the reaction CH3NH* → CH3N* + H* on Ru(0001) | r2SCAN+rVV10//rev-vdW-DF2 (remark: not checked against measurements) | ΔrE for separately adsorbed species -0.92 eV
Mo (110), bare, reaction Mo(MeCp)(CO)2(NO) → O* + C8H7MoNO2* (Mo(MeCp)(CO)2(NO) = dicarbonyl(methylcyclopentadienyl)(nitrosyl)molybdenum) at a full inhibitor layer of acetic acid (bound by AcOH → C2H3O* + O* + ½ H2; 3.9 per nm²), in-plane cell area 1.54 nm² | optB88-vdW//r2SCAN+rVV10 (remark: not checked against measurements) | adsorbed-product state energy with respect to the isolated reactants -4.07 eV
reaction C2H4* → 2 CH2* on Si-terminated hexagonal MoSi2(10-11) | rev-vdW-DF2 (remark: not checked against measurements) | ΔrE for separately adsorbed species -0.15 eV
amorphous Ta2O5 with 4.7 OH/nm², reaction O-H* + HfCp2Me2 → O-Hf(C5H5)2Me* + CH4 (HfCp2Me2 = bis(cyclopentadienyl)dimethylhafnium), in-plane cell area 1.27 nm² | HSE06-D3(BJ)//r2SCAN+rVV10 (remark: not checked against measurements; one patch of a glass that a learned potential made; the slab has a lower form) | adsorbed-product state energy with respect to the isolated reactants -3.37 eV | ΔE_rxn (separated reactants → separated products) -3.11 eV | product desorption energy 0.26 eV
the reaction Ti(CH3NCH2)(N(CH3)2)Cl2* → Ti(N(CH3)2)Cl2* + CH3NCH2* on N/Ti-terminated TiN(100) | RPBE//rev-vdW-DF2 (remark: this method puts whole depositions too far uphill) | ΔrE for separately adsorbed species 0.88 eV
amorphous SiO2 with 4.1 OH/nm², reaction Ru(tmm)(CO)3 → Ru(tmm)(CO)2* + CO (Ru(tmm)(CO)3 = tricarbonyl(trimethylenemethane)ruthenium) at a full inhibitor layer of butanoic acid (bound by nPrCOOH + OH* → C4H7O2* + H2O; 3.4 per nm²), in-plane cell area 1.45 nm² | optB88-vdW//r2SCAN+rVV10 (remark: not checked against measurements; one patch of a glass that a learned potential made; the separated products may be too high; the slab has a lower form) | ΔE_rxn (separated reactants → separated products) 1.26 eV
CH3C(O)N* → CH3CN* + O* on Cu(111) | r2SCAN+rVV10//rev-vdW-DF2 (remark: not checked against measurements) | ΔrE for separately adsorbed species 0.88 eV
Br transfer from adsorbed TiBr3 to the Si/Ti-terminated C54-TiSi2(131) surface (unit cell with a < b < c) to give TiBr2* and Br* | RPBE//rev-vdW-DF2 (remark: this method puts whole depositions too far uphill) | ΔrE for separately adsorbed species -0.21 eV
the reaction CH2CH* → CH2C* + H* on Rh(111) | optB88-vdW//rev-vdW-DF2 (remark: not checked against measurements) | ΔrE for separately adsorbed species -0.44 eV
amorphous Sc2O3, reaction Sc-O + H2O → Sc-OH + H-O of one molecule with one Sc-O bond, mean over 3 typical bonds | r2SCAN on r2SCAN+rVV10 geometries (remark: the same calculation in r2SCAN+rVV10 missed its lab check on reaction energies; a learned potential made the glass; the search is unsure in glasses with a metal; many such bonds gave no path; at some sites the attacked bond doesn't fully break) | product-state energy with the free molecule plus empty glass as the zero of energy (negative = more stable) 1.34 eV
H/Si(001)-(2×1) with one subsurface Ge atom under the active site, reaction H* + H* → H2(g) (recombinative desorption) at the two atoms of one dimer (Si-H and Si-H), in-plane supercell area 2.36 nm² | rev-vdW-DF2//r2SCAN+rVV10 (remark: not checked against measurements) | ΔE to the non-interacting products (reaction energy) 1.94 eV | energy change of reaction up to the adsorbed products 1.89 eV | E_des of the gaseous product 0.06 eV
phosphosilicate glass (PSG) with P:Si = 1:8 (Si32P4O74 model), reaction P-O + H2O → P-OH + H-O of one molecule with one P-O bond, site selected as typical, P–O distance 1.59 Å, first shell of 4 O for the attacked P and 2 P for the leaving O, P–O–P = 133° | r2SCAN+rVV10 (remark: this method missed its lab check on reaction energies; the glass is a bond-switching model) | product-state energy with the free molecule plus empty glass as the zero of energy (negative = more stable) -0.21 eV
dissociation of adsorbed SiFN(CH3)2 into adsorbed N(CH3)2 and SiF on the Si-terminated CoSi2(111) surface | rev-vdW-DF2 (remark: not checked against measurements) | ΔrE for separately adsorbed species 0.08 eV
CH2C(O)O* → CHC(O)O* + H* on Ir(111) | r2SCAN+rVV10//rev-vdW-DF2 (remark: not checked against measurements) | ΔrE for separately adsorbed species 0.24 eV
HCN(ads) → CN(ads) + H(ads) on HfN(100) with mixed Hf/N termination | r2SCAN+rVV10//rev-vdW-DF2 (remark: not checked against measurements; the program warned about an electronic state) | ΔrE for separately adsorbed species -0.53 eV
a-Si3N4 surface bearing 4.3 NH2 groups and 4.3 NH groups per nm², reaction N-H* + MoO2(acac)2 → N-MoO2(acac)* + Hacac (MoO2(acac)2 = bis(acetylacetonato)dioxomolybdenum), in-plane cell area 2.33 nm² | optB88-vdW//r2SCAN+rVV10 (remark: not checked against measurements; its edge-sharing tetrahedra may be unusually reactive; one patch of a glass that a learned potential made; the slab has a lower form) | adsorbed-product state energy with respect to the isolated reactants -1.00 eV | ΔE_rxn (separated reactants → separated products) -0.16 eV | product desorption energy 0.84 eV